* Zr2Pd3Pt3 (Pmmm): r2SCAN density of states at the Fermi level with spin-orbit coupling 0.14 per eV per atom
* GaMnNi<sub>6</sub> (P4/mmm): r2SCAN bulk modulus 193 GPa
* O<sub>12</sub>Os<sub>3</sub>PaRb<sub>2</sub> (C2): r2SCAN magnetic moment 0.00 μB per atom
* Au<sub>3</sub>F<sub>18</sub>Sb<sub>2</sub> (P2<sub>1</sub>/c): r2SCAN+rVV10 highest spin moment in any atom-centred sphere 0.56 Bohr magnetons, average spin splitting in the highest 1 eV of occupied states 0.003 eV, average spin splitting in the lowest 1 eV of unoccupied states 0.006 eV, relative energy of the lowest-lying non-altermagnetic spin structure (lowest altermagnet taken as zero) 0.0 meV per magnetic atom
* AgAl<sub>5</sub>Se<sub>8</sub> (C2): r2SCAN shifted to the HSE06 gap calculated excess of the optical onset over the energy gap 0.58 eV, direct absorption onset at α = 10 μm⁻¹ 3.82 eV, optical absorption coefficient for vertical transitions at a wavelength of 589 nm 0.00 per μm, maximum theoretical PV efficiency for a 0.5-micrometer-thick absorber (direct absorption only) 8.6 %
* CrIr<sub>2</sub>Ni (Pmmm): r2SCAN imaginary part of the interband dielectric function at 0.5 eV 144, imaginary part of the interband dielectric function at 0.75 eV 93, imaginary part of the interband dielectric function at 1 eV 68, imaginary part of the interband dielectric function at 1.25 eV 56, imaginary part of the interband dielectric function at 1.5 eV 46, imaginary part of the interband dielectric function at 2 eV 34
* Hf2Pd3Au4 (C2/m): r2SCAN Hf 5d orbital occupancy per atom 2.9, E<sub>F</sub>-referenced center of mass of the occupied Hf 5d partial DOS -3.23 eV, Pd 4d orbital occupancy per atom 9.3, E<sub>F</sub>-referenced center of mass of the occupied Pd 4d partial DOS -3.11 eV, Au 5d orbital occupancy per atom 9.6, E<sub>F</sub>-referenced center of mass of the occupied Au 5d partial DOS -5.05 eV
* Cs<sub>2</sub>F<sub>4</sub>MoO<sub>2</sub> (Cmc2<sub>1</sub>): r2SCAN distance between the nearest molybdenum and oxygen atoms 1.72 angstrom, distance between the nearest molybdenum and fluorine atoms 1.90 angstrom, distance between the nearest cesium and fluorine atoms 3.06 angstrom
* TaN (tantalum mononitride) (P-62m): r2SCAN imaginary part of the interband dielectric function at 0.5 eV 0.00, imaginary part of the interband dielectric function at 0.75 eV 0.02, imaginary part of the interband dielectric function at 1 eV 0.82, imaginary part of the interband dielectric function at 1.25 eV 15, imaginary part of the interband dielectric function at 1.5 eV 27, imaginary part of the interband dielectric function at 2 eV 12
* AuIn<sub>2</sub>Sr (Cmcm): r2SCAN electric field gradient V<sub>zz</sub> at Sr 4.87 ×10²¹ V/m², quadrupole asymmetry parameter for strontium 0.63, absolute value of eQV_zz/h at the strontium nucleus 35.9 MHz, highest NQR transition frequency for Sr 5.79 MHz, electric field gradient V<sub>zz</sub> at In 6.63 ×10²¹ V/m², quadrupole asymmetry parameter for indium 0.62
* PuRb<sub>4</sub>S<sub>8</sub>Sm<sub>3</sub> (R-3m): r2SCAN+rVV10 Pu spin moment magnitude (with SOC, without 4f moments) 4.56 Bohr magnetons, total m<sub>s</sub> (with SOC, excl. 4f) 4.85 μB per formula unit
* Cl<sub>6</sub>MnPt (C2): r2SCAN+U+rVV10 electron m* at 7° relative to [101] 1.0 m0, effective electron mass in the b direction 4.0 m0, electron m* at 6° relative to [10−1] 14 m0
* Zr2Se (P63/mmc): r2SCAN Zr 4d orbital occupancy per atom 3.0, E<sub>F</sub>-referenced center of mass of the occupied Zr 4d partial DOS -2.09 eV, Se 4p orbital occupancy per atom 4.5, E<sub>F</sub>-referenced center of mass of the occupied Se 4p partial DOS -5.04 eV
* Ba4IrAg (C2/c): r2SCAN calculated energy gap including spin-orbit interaction 0.00 eV
* Br<sub>6</sub>CsTlU (P-31c): r2SCAN+U effective mass of holes in the a–b plane 4.0 m0
* AgCl6DyPb (P-31c): r2SCAN+rVV10 shifted to the HSE06 gap n<sub>⊥c</sub> (λ = 589 nm) 1.96, refractive index along the c axis at 589 nm 1.95
* SrTiSi3O9 (P-6c2): r2SCAN electric field gradient V<sub>zz</sub> at Sr 7.58 ×10²¹ V/m², quadrupole asymmetry parameter for strontium 0.00, absolute value of eQV_zz/h at the strontium nucleus 55.9 MHz, highest NQR transition frequency for Sr 9.32 MHz, electric field gradient V<sub>zz</sub> at Ti -0.088 ×10²¹ V/m², quadrupole asymmetry parameter for titanium 0.00
* La2PtZn4Ge3 (P-4m2): r2SCAN Fermi-level density of states 0.35 per eV per atom
* Y2Cu3AgAl4 (P-4m2): r2SCAN resistivity–mean free path product along the worst axis 15.0 ×10⁻¹⁶ Ω m²
* Ag<sub>5</sub>AuLa<sub>6</sub> (Cmmm): r2SCAN calculated bandgap energy 0.00 eV
* AlFeO<sub>4</sub>Sr (I-4): r2SCAN+U shifted to the HSE06 gap n<sub>⊥c</sub> (λ = 589 nm) 1.80, refractive index along the c axis at 589 nm 1.73
* CaF<sub>6</sub>SrZn (P-31c): r2SCAN Zn 3d orbital occupancy per atom 10, barycentre of the filled part of the Zn 3d band referenced to the valence band edge E<sub>v</sub> -2.45 eV, F 2p orbital occupancy per atom 5.8, barycentre of the filled part of the F 2p band referenced to the valence band edge E<sub>v</sub> -1.86 eV
* C<sub>14</sub>H<sub>18</sub>I<sub>2</sub>N<sub>2</sub>P<sub>2</sub> (P2<sub>1</sub>): r2SCAN+rVV10 shifted to the HSE06 gap refractive index in the long-wavelength limit 2.04, high-frequency dielectric constant 4.14, n(589 nm) 2.24, long-wavelength birefringence 0.324, birefringence (λ = 589 nm) 0.533, Abbe coefficient 4.1
* Ba<sub>3</sub>NpO<sub>9</sub>Zr<sub>2</sub> (P-3m1): r2SCAN effective mass of holes in the a–b plane 13 m0, hole effective mass along the c axis 38 m0